Calculated properties

Li3IrO4 [C2/m] | DFT-r2SCAN | formation energy -1.7 eV per atom
NH4B3H8 [Cmcm] | r2SCAN+rVV10 | formation energy -0.2 eV per atom
HgAl2Br8 [C2/m] | r2SCAN+rVV10 | formation energy -1.0 eV per atom
HfNi4Pd [F-43m] | DFT-r2SCAN | formation energy -0.4 eV per atom
CrSbTe3 [Pnma] | r2SCAN+rVV10 | formation energy -0.3 eV per atom
Y4Pt3Ag [R-3m] | DFT-r2SCAN | formation energy -1.1 eV per atom
MnGeO [P1] | DFT-r2SCAN | formation energy -1.0 eV per atom
SrRh [P63/mmc] | DFT-r2SCAN | formation energy -0.2 eV per atom
Rb8Tl11 [R-3c] | DFT-r2SCAN | formation energy -0.2 eV per atom
Y2Ir2Sn [C2/c] | DFT-r2SCAN | formation energy -0.9 eV per atom
KNiAs [C2/m] | r2SCAN+rVV10 | formation energy -0.4 eV per atom
SrCr2SnO6 [R3] | r2SCAN+U | formation energy -2.4 eV per atom